| formula | case | functional | remark | lower limit of log10 of the uptake rate on TiN(100) over that on Si3N4 at 150 °C | lower limit of log10 of the uptake rate on TiN(100) over that on Si3N4 at 250 °C | lower limit of log10 of the uptake rate on TiN(100) over that on Si3N4 at 350 °C | upper-bound log10 uptake-rate ratio TiN(100)/Si3N4 at 150 °C | upper-bound log10 uptake-rate ratio TiN(100)/Si3N4 at 250 °C | upper-bound log10 uptake-rate ratio TiN(100)/Si3N4 at 350 °C |
|---|---|---|---|---|---|---|---|---|---|
| pristine TiN(100) compared to amorphous Si3N4 bearing NH2 (4.3 nm⁻²) and NH (4.3 nm⁻²) | initial uptake of bis(ethylcyclopentadienyl)ruthenium after the inhibitor N,N-dimethylaniline (100 Pa; a full layer wherever it stays), precursor partial pressure 10 Pa | transition-state theory on optB88-vdW//r²SCAN+rVV10 (no better than guessing on published processes) | r2SCAN+rVV10 missed its lab check on sticking probabilities; first steps on ideal surfaces, not a film's selectivity; one patch of a glass that a learned potential made; the limits are for a further step that takes 1 s or no time; the slab has a lower form; this approach missed its lab check on selectivity | 14.2 | 11.6 | 9.8 | 17.1 | 13.9 | 11.8 |